r²SCAN+rVV10 gives the reaction Se-Se + H2O → Se-OH + H-Se of one molecule with one Se-Se bond in vitreous As2Se3 (at one 2.36 Å bond picked for a low product, with the attacked Se bonded to 1 Se and 1 As, and the leaving Se to 1 Se and 1 As at an angle of 108° to the bond, before the molecule comes) (remark: a learned potential made the glass) a net Bader charge of the selenium atom under attack of -0.19 e and a net Bader charge on the departing Se of -0.17 e.